| compound | system | functional | remark | per-cell infrared absorption intensity for light polarized normal to the surface [km/mol] |
|---|---|---|---|---|
| otherwise H-passivated (111) surface of Si | band of the antisymmetric Si-H stretch of SiH2 bonded to two Si (one mode per cell) at the reacting site after the step Si2H6(g) → Si2H5* + H* (at two neighbouring top atoms (bare Si and bare Si)), cell covering 1.2 square nanometres | r2SCAN+rVV10 | not checked against measurements; the product may have lower forms | 0.0 |
| (101)-oriented alpha-cristobalite SiO₂ with 4.9 Q3 Si-OH surface sites per nm² | band of the Si-O stretch of O bonded to Hf and Si (mixed with the umbrella of SiH3 bonded to O; antisymmetric Hf-O stretch of O bonded to Hf and Si; the lower in wavenumber of 2 such; one mode per cell) at the reacting site after the step Hf-O-H* + SiH3(NiPr2) → Hf-O-SiH3* + HNiPr2 (earlier: HfCl4 binds at O-H and loses Cl as HCl, then H2O replaces the grafted group's Cl with OH, releasing HCl (three times)), cell covering 1.6 square nanometres | rev-vdW-DF2 | not checked against measurements; the product may have lower forms | 340 |
| hydroxylated m-HfO₂(1̄11) with 2.3 terminal and 2.3 bridging OH groups per nm² | band of the scissor of CH2 bonded to C and Ga (2 modes per cell) at the reacting site after the step O-H* + GaEt3 → O-GaEt2* + C2H6, cell covering 1.3 square nanometres | r2SCAN+rVV10 | not checked against measurements; the product may have lower forms | 2.1 |
| bare (0001)-oriented Ru | band of the bend of NH bonded to N and two Ru (the higher in wavenumber of 2 such; one mode per cell) at the reacting site after the step N2H4 → NHNH2* + H* (N2H4 dissociates at a bond to H), cell covering 1.0 square nanometres | r2SCAN+rVV10 | not checked against measurements; the product may have lower forms | 0.0 |
| a-InGaZnO₄ surface at a coverage of 6.9 OH/nm² | band of the bend of OH bonded to Ga and In (the lower in wavenumber of 2 such; one mode per cell) at the reacting site before the step O-H* + O-MoO2Cl* → (O)2MoO2* + HCl (earlier: MoO2Cl2 binds at O-H and loses Cl as HCl), cell covering 1.2 square nanometres | rev-vdW-DF2 | not checked against measurements; one small patch, and a learned potential made the glass | 1.9 |
| β-phase Si₃N₄ (0001) surface with areal densities of 6.0 NH₂/nm² and 6.0 NH/nm² | band of the symmetric C-H stretch of CH3 bonded to C (one mode per cell) at the reacting site after the step N-Hf(NH2)(NEtMe)2* + NH3 → N-Hf(NH2)2(NEtMe)* + HNEtMe (earlier: Hf(NEtMe)4 binds at N-H and loses NEtMe as HNEtMe, then NH3 replaces the grafted group's NEtMe with NH2, releasing HNEtMe), cell covering 1.5 square nanometres | rev-vdW-DF2 | not checked against measurements; the product may have lower forms | 0.2 |
| α-Al₂O₃(0001) (hydroxylated, bridging OH: 15.3 nm⁻²) | band of the bend of OH bonded to two Al (the 3rd highest in wavenumber of 3 such; one mode per cell) at the reacting site after the step O-H* + O-Hf(OH)3* → (O)2Hf(OH)2* + H2O (earlier: HfCl4 binds at O-H and loses Cl as HCl, then H2O replaces the grafted group's Cl with OH, releasing HCl (three times)), cell covering 1.4 square nanometres | rev-vdW-DF2 | not checked against measurements; the product may have lower forms; less sure, as it couples to atoms that were held | 9.4 |
| hydrogen-terminated germanium (111) with one hydrogen atom on every surface atom | band of the bend of GeH bonded to three Ge (8 modes per cell) at the reacting site after the step Ge-H* + MoO2Cl2 → Ge-MoO2Cl* + HCl, cell covering 1.2 square nanometres | DFT (PBEsol) | not checked against measurements; the product may have lower forms | 0.2 |
| bare Mo(110) | band of the scissor of CH2 bonded to C and S (one mode per cell) at the reacting site after the step EtSH → SEt* + H* (EtSH dissociates at a bond to H), 1.1 nm² cell | DFT (PBEsol) | not checked against measurements; the product may have lower forms | 1.0 |
| (3 OH + H₂O)/GaN(0001) with one adsorbate atop every surface Ga | band of the O-H stretch of weakly hydrogen-bonded OH bonded to Ga (the lower in wavenumber of 2 such; 5 modes per cell), cell covering 1.0 square nanometres | r2SCAN+rVV10 | not checked against measurements; the slab has an unscreened polarization field | 33 |